First-principles data

- hydrogen-passivated Si0.5Ge0.5(100)-2×1 surface (one H on each dimer atom), surface Si atom (bonded to 3 Ge, and to Zr of the adsorbate; 0.2 Å above the adsorbate-free surface's top heavy atom) beside the adsorbed product of the step Si-H* + ZrCp(NMe2)3 → Si-Zr(C5H5)(NMe2)2* + HNMe2, areal coverage of 0.82 per square nanometer: r2SCAN+rVV10 (remark: one random arrangement of the alloy; the product may have lower forms) shortest Si–Ge bond length 2.42 Å, Si-Ge bond length (max) 2.47 Å, surface–adsorbate Si–Zr bond length 2.85 Å